hybrid DFT (HSE06) gives rhombohedral Bi₂Te₃ (#166) a theoretical band gap of 0.91 eV. Measurements on it find a band gap of 0.13 eV (tetradymite-type, 300 K).